Computed values

BaSrTi2O6 (space group I4mm), (211) slab | r²SCAN | E_surf 1.1 J/m2
Zr6RhTe2 (space group P-62m), (11-20) slab | r²SCAN | E_surf 1.4 J/m2
Ta3MnPt12 (space group Im-3m), (111) slab | r²SCAN | E_surf 1.7 J/m2
CsCl-type YAl, (111) slab | r²SCAN | E_surf 1.3 J/m2
anti-Ruddlesden–Popper Ca4As2O, (103) slab | r2SCAN+rVV10 | E_surf 1.1 J/m2
CaAg2Bi2 (space group Cmcm), (041) slab | r²SCAN | E_surf 0.5 J/m2
ZrSnO4 (space group P2/c), (110) slab | r²SCAN | E_surf 1.4 J/m2
Cr2GeC MAX phase, (10-12) slab | r²SCAN | E_surf 1.6 J/m2
Sc3As2Se (space group Immm), (010) slab | GGA-PBEsol | E_surf 0.7 J/m2
PtTl (space group P63/mmc), (10-10) slab | r²SCAN | E_surf 0.7 J/m2
Nd3Au3Bi4 (space group I-43d), (110) slab | r2SCAN+rVV10 | E_surf 1.1 J/m2
HfO2 (space group Pbcn), (021) slab | r²SCAN | E_surf 1.6 J/m2
Lu8Y7SbO24 (space group P-3m1), (0001) slab | r²SCAN (remark: may be polar) | E_surf 1.5 J/m2
HgAs2 (space group I4122), (110) slab | r2SCAN+D4 | E_surf 0.4 J/m2
L12 TaIr3, (211) slab | r²SCAN | E_surf 3.4 J/m2
InAlBi2 (space group P-4m2), (112) slab | r2SCAN+rVV10 | E_surf 0.5 J/m2
SnSe2 (space group P21/c), (100) slab | r2SCAN+rVV10 | E_surf 0.1 J/m2
K3BiTe3 (space group P213), (210) slab | r2SCAN+rVV10 | E_surf 0.3 J/m2
MgSnAsP (space group Cc), (010) slab | r²SCAN | E_surf 0.7 J/m2
Mn3N (space group P6322), (10-11) slab | r²SCAN | E_surf 1.6 J/m2
FeB2O4 (space group P21/c), (110) surface | r²SCAN | E_surf 0.9 J/m2
HfPd5Si (space group P4/mmm), (112) slab | r²SCAN | E_surf 1.7 J/m2
Y2GaP (space group Cmcm), (101) slab | r²SCAN | E_surf 1.0 J/m2
Ru5Rh7 (space group Cmmm), (201) surface | RPBE | E_surf 2.0 J/m2
Hf3SiN2 (space group P63/mmc), (10-11) slab | GGA-PBEsol | E_surf 2.0 J/m2
K3VSe4 (space group I-42m), (101) slab | r2SCAN+rVV10 (remark: perhaps lowered by a distortion) | E_surf 0.2 J/m2
LaNi4B (space group P6/mmm), (10-11) slab, without spin polarization | r2SCAN+rVV10 | E_surf 2.0 J/m2
Er3CuGe3 (space group C2/m), (20-1) surface | r²SCAN | E_surf 1.0 J/m2
Mg2PtGe (space group P63/mmc), (11-20) slab | r²SCAN | E_surf 1.0 J/m2
TiCrAs2 (space group P-3m1), (01-11) slab | r²SCAN | E_surf 1.2 J/m2
half-Heusler HfNiSn, (111) slab, without spin polarization | r²SCAN | E_surf 2.0 J/m2
Ti3Cu4Al2 (space group P-3m1), (01-13) slab | r²SCAN | E_surf 1.9 J/m2